Computed values

rev-vdW-DF2 gives the band of the antisymmetric C-H stretch of CH3 bonded to Si (6 modes per cell) at the reacting site after the step O-H* + SiMe3(NMe2) → O-SiMe3* + HNMe2 on TiN(111) with the next N layer sites fully taken by O and one third of the O capped with H (cell covering 0.9 square nanometres) (remark: not checked against measurements; an idealized termination; the product may have lower forms) an absolute IR intensity A per cell (E-field perpendicular to the surface) of 5.8 km/mol.
r2SCAN+rVV10 gives monoclinic (P21/c) Hf0.75Zr0.25O2 with Ge on 3.12% of the cation sites (stress-free, one quasi-random Hf23Zr8GeO64 cell) (remark: not checked against measurements) a smallest of the three pseudocubic lattice parameters of 5.096 Å, an intermediate pseudocubic lattice parameter of 5.167 Å and a longest pseudocubic lattice parameter of 5.290 Å.